Calculated properties

[r²SCAN+D3(BJ)] C10H4Sb2S2 in P21/c: computed bandgap = 0.0 eV
[HSE06 hybrid DFT] LaPtPb₂Si in I4mm, uniaxial [110] strain of +1.2%: computed bandgap = 0.0 eV
[DFT (PBEsol)] MoRh6Sn in P4/mmm, -2% biaxial strain in the (001) plane: computed bandgap = 0.0 eV
[HSE06 hybrid DFT] ordered Hf₀.₅Ti₀.₅TaO₄ in P2/m, at 7.5 gigapascals: computed bandgap = 0.0 eV